compound & space group & theory & result \\
\hline
Sc2Nb3Si4 & P21/c & r²SCAN & states at the Fermi level per eV per atom of its element (Sc 3d) 0.49; states at the Fermi level per eV per atom of its element (Nb 4d) 0.70; states at the Fermi level per eV per atom of its element (Si 3p) 0.11 \\
Pt2Cu5 & C2/m & r²SCAN & states at the Fermi level per eV per atom of its element (Pt 5d) 0.34; states at the Fermi level per eV per atom of its element (Cu 3d) 0.12 \\
Mg$_{2}$AgZn$_{16}$ & No. 160 & r²SCAN & states at the Fermi level per eV per atom of its element (Ag 4d) 0.037; states at the Fermi level per eV per atom of its element (Zn 3d) 0.007 \\
Fe$_{3}$NiB$_{2}$ & No. 42 & r²SCAN & states at the Fermi level per eV per atom of its element (Fe 3d) 0.47; states at the Fermi level per eV per atom of its element (Ni 3d) 0.38; states at the Fermi level per eV per atom of its element (B 2p) 0.12 \\
SrCu$_{3}$Zn & No. 74 & r²SCAN & states at the Fermi level per eV per atom of its element (Sr 4d) 0.69; states at the Fermi level per eV per atom of its element (Cu 3d) 0.10; states at the Fermi level per eV per atom of its element (Zn 3d) 0.012 \\
LaYZn2In2 & P-3m1 & r²SCAN & states at the Fermi level per eV per atom of its element (La 5d) 1.32; states at the Fermi level per eV per atom of its element (La 4f) 0.054; states at the Fermi level per eV per atom of its element (Y 4d) 0.99; states at the Fermi level per eV per atom of its element (Zn 3d) 0.016; states at the Fermi level per eV per atom of its element (In 5s) 0.007; states at the Fermi level per eV per atom of its element (In 5p) 0.33 \\
YMg$_{2}$Co & No. 2 & r²SCAN & states at the Fermi level per eV per atom of its element (Y 4d) 0.78; states at the Fermi level per eV per atom of its element (Co 3d) 0.79 \\
MgAuIn2 & Cmcm & r²SCAN & states at the Fermi level per eV per atom of its element (Au 5d) 0.064; states at the Fermi level per eV per atom of its element (In 5s) 0.068; states at the Fermi level per eV per atom of its element (In 5p) 0.36 \\